Simulation summary

A 2D form of ReSSe was studied in MACE-MPA-0 (machine-learned potential), where its in-plane ⟨Y2D⟩ equals 33.85 N/m.
A sheet of Nb2Se3S was studied in CHGNet 0.3.0 (machine-learned potential), where its in-plane ⟨Y2D⟩ equals 33.63 N/m.
A sheet of PtTe2 was studied in GGA-PBEsol, where its in-plane ⟨Y2D⟩ equals 62.89 N/m.
Within SevenNet-l3i5 (machine-learned potential), a 2D form of PbBrI is found to have an in-plane ⟨Y2D⟩ of 13.09 N/m.